With rev-vdW-DF2, we obtain for inward diffusion of B at the Si-terminated C54-TiSi2(111) surface (axes a < b < c, 1.5 B atoms/nm², from its most stable site up to 2.15 Å deep to that 2.15 to 4.3 Å deep) (remark: not checked against measurements; the clean surface is partly reconstructed) an overall activation energy (no ZPE) of 1.41 eV, a change in the energy barrier on including zero-point energy of -0.02 eV and a frequency prefactor evaluated at 300 °C of 8.4e+12 s⁻¹.
With RPBE on rescaled rev-vdW-DF2 geometries, we obtain for outward diffusion of O at the Ru/Si-terminated CsCl-type RuSi(110) surface (1.4 O/nm², most stable site at 2.15–4.3 Å depth → most stable site at depth ≤ 2.15 Å) (remark: not checked against measurements) an overall activation energy (no ZPE) of 0.41 eV.